First-principles data

We ran r²SCAN on Mo migration by the interstitial mechanism in TaSi2 (P6222) and found that its μ(Mo) at the transition state is 0.0 μB, its defect relaxation volume in the saddle-point configuration is 24.2 Å^3, its nearest molybdenum-silicon distance at the transition state is 2.27 Å and its nearest molybdenum-tantalum distance at the transition state is 2.54 Å.
We ran RPBE + transition-state theory with a kT/h prefactor on V_O defect in the interface region of a-HfO2 on a-In3GaZn2O8 (2.8 Å into the amorphous In3GaZn2O8 from interface 2, total charge 0, reaction: the O vacancy + H2 → 2 H on its cations) (remark: one path at one site in one model; not checked against measurements) and found that its log10 k_f (k_f in s⁻¹, ZPE-corrected) at 125 °C is 5.1, its log10 k_f (k_f in s⁻¹, ZPE-corrected) at 400 °C is 8.6, its base-10 logarithm of the reverse rate constant (s⁻¹) including zero-point energy at 125 °C is -1.0 and its base-10 logarithm of the reverse rate constant (s⁻¹) including zero-point energy at 400 °C is 4.9.
When the aqueous reaction HF + H8O13Si8 (SMILES O[Si]12O[SiH]3O[SiH]4O[SiH]5O[SiH](O3)O[SiH](O[SiH](O5)O[SiH](O4)O1)O2) → H7FO12Si8 (SMILES F[Si]12O[SiH]3O[SiH]4O[SiH]5O[SiH](O3)O[SiH](O[SiH](O5)O[SiH](O4)O1)O2) + H2O (solutes in molecular (undissociated) form, 1 M in pure water, implicit solvation only) is calculated with PBE0-D3(BJ)/SMD//B3LYP-D4 (remark: checked against only a few measurements; the continuum hydrates HF too weakly), the reaction Gibbs energy Δ_rG at 25 °C is -26.7 kJ/mol.
When CH3C(CH2)OH adsorbed on Ru/Si-terminated CsCl-type RuSi(110) is calculated with detailed balance with unit sticking on optB88-vdW//rev-vdW-DF2 (remark: the same calculation in rev-vdW-DF2 missed its lab check on binding energies), the log10 of the desorption rate constant in s⁻¹ at 200 °C is 7.8, the log10 of the desorption rate constant in s⁻¹ at 300 °C is 9.3 and the log10 of the desorption rate constant in s⁻¹ at 400 °C is 10.4.